DFT results

Formula  Symmetry  Functional  Average unscreened plasma frequency [eV]
Rh4 Sb1 Zn3  I4/mmm  r2SCAN, from the Fermi surface  4.60
Ca1 Ga4 Zn1  P6/mmm  r2SCAN, from the Fermi surface  7.08
Ge1 Sb1 Te3  R3m  r2SCAN, from the Fermi surface  4.56
froodite (PdBi2)  -  r2SCAN+rVV10, from the Fermi surface  4.92
Ba2 Si3  Cmcm  r2SCAN, from the Fermi surface  2.99
Ba4 Bi1 O12 Pb3  P2/m  r2SCAN, from the Fermi surface  2.46
Bi1 Hg1 Li2  Fm-3m  r2SCAN+rVV10, from the Fermi surface  6.67
CaMo6Se8  R-3  r2SCAN+rVV10, from the Fermi surface  1.10
half-Heusler MgNiSb  -  r2SCAN, from the Fermi surface  5.93
BaPd2Bi  Pmmn  r2SCAN+rVV10, from the Fermi surface  3.45
N4 Y1 Zr4  I4/m  r2SCAN, from the Fermi surface  4.07
In1 P1 Pd5  P4/mmm  r2SCAN, from the Fermi surface  3.39